First-principles data

| Crystal | Symmetry | System | Functional | Remark | Result |
|---|---|---|---|---|---|
| ordered In0.5Al0.5As0.5Sb0.5 | Pm | - | DFT (r2SCAN) | - | average Al-site bond length (4 nearest neighbors) 2.590 Å |
| NiTi2HfSi4 | Pm | - | PET-OMat-S (machine-learned potential) | without LO-TO splitting | highest Γ-point phonon frequency 454 cm^-1 |
| Sn2Cu3Ag2Pd | Pm | [010], [001] shear strain component = +4.5% | LDA (VWN) | - | theoretical band gap E_g 0.00 eV |
| NbZrSrKO6 | P4/nmm | - | HSE06@PBE | - | theoretical band gap E_g 2.99 eV |